First-principles data

## La6Mg22Al (space group Fm-3m)
r2SCAN results
V/N: 26.4 A^3/atom